La₂NiFeO₆ (P2₁/c, monoclinic) | r2SCAN+U | density ρ: 6.85 g cm⁻³ | energy above the lowest-energy combination of other phases: 9 meV per atom | density of states at the Fermi level: 0.12 per eV per atom
V₃CoNi₂Si₃ (Pnma, orthorhombic) | r2SCAN meta-GGA | density ρ: 6.29 g cm⁻³ | energy above the lowest-energy combination of other phases: 0 meV per atom | atomization energy per atom: 5.27 eV per atom | density of states at the Fermi level: 0.51 per eV per atom
MnRhAl₂ (P4/mmm, tetragonal) | r2SCAN meta-GGA | density ρ: 6.56 g cm⁻³ | energy above the lowest-energy combination of other phases: 35 meV per atom | atomization energy per atom: 4.67 eV per atom | density of states at the Fermi level: 0.32 per eV per atom
CuPt₂ScO₆ (P2, monoclinic) | r2SCAN meta-GGA | density ρ: 8.78 g cm⁻³ | energy above the lowest-energy combination of other phases: 57 meV per atom | atomization energy per atom: 5.07 eV per atom
SrNdCo₃ (Cmc2₁, orthorhombic) | r2SCAN meta-GGA | density ρ: 6.69 g cm⁻³ | density of states at the Fermi level: 0.457 per eV per atom
NdVSbO (P4/nmm) | r2SCAN meta-GGA | density ρ: 6.76 g cm⁻³
CsBeVS₃ (P2₁/m, monoclinic) | r2SCAN meta-GGA | density ρ: 3.54 g cm⁻³ | energy above the lowest-energy combination of other phases: 32 meV per atom | atomization energy per atom: 4.31 eV per atom
MnTiTe₂ (Pc, monoclinic) | r2SCAN+rVV10 | density ρ: 5.62 g cm⁻³ | atomization energy per atom: 3.88 eV per atom
LiCo₂Rh (P3m1, trigonal) | r2SCAN meta-GGA | density ρ: 7.88 g cm⁻³ | energy above the lowest-energy combination of other phases: 47 meV per atom | atomization energy per atom: 4.16 eV per atom | density of states at the Fermi level: 0.69 per eV per atom
TiSn3Sb5 (Pmmm) | r2SCAN+rVV10 | density ρ: 6.89 g cm⁻³ | energy above the lowest-energy combination of other phases: 58 meV per atom | atomization energy per atom: 3.36 eV per atom
Zn₆TcO₈ (Fm-3m, cubic) | r2SCAN meta-GGA | density ρ: 6.53 g cm⁻³ | energy above the lowest-energy combination of other phases: 128 meV per atom | atomization energy per atom: 4.04 eV per atom
Cr₃TeSe₂ (R-3m, rhombohedral) | r2SCAN+rVV10 | density ρ: 6.01 g cm⁻³ | atomization energy per atom: 3.75 eV per atom | density of states at the Fermi level: 0.36 per eV per atom
LaMg₃N₃ (P-31m, trigonal) | r2SCAN meta-GGA | density ρ: 4.11 g cm⁻³ | energy above the lowest-energy combination of other phases: 208 meV per atom | atomization energy per atom: 4.24 eV per atom
Mn₂SiO₅ (I4₁/a, tetragonal) | r2SCAN+U | density ρ: 4.07 g cm⁻³
FeIn₂SiSe₆ (P6₃/mcm, hexagonal) | r2SCAN+rVV10 | density ρ: 5.35 g cm⁻³ | energy above the lowest-energy combination of other phases: 170 meV per atom | atomization energy per atom: 3.53 eV per atom
B4 magnesium selenide | r2SCAN meta-GGA | density ρ: 3.26 g cm⁻³ | energy above the lowest-energy combination of other phases: -728 meV per atom | atomization energy per atom: 3.59 eV per atom [lab value: MgSe (phase not stated): cohesive energy = 662 kJ/mol (heats of formation); MgSe (rock salt, Fm-3m): density = 4.21 g/cm³]